DFT results

VO2 in I4/mmm by LDA => density of states within about 0.4 eV of the Fermi energy 0.637 states/eV per atom, spin polarisation in the vicinity of the Fermi level 20.17 %, highest spin magnetic moment among all atomic sites 0.707 μB